Simulation summary

compound	symmetry	system	theory	magnetic moment per atom [μB per atom]
Pt3Ni2Au	#123	under 5 GPa	PBEsol	0.36
Co3Ni	Pm-3m	at 3 GPa	HSE06	1.54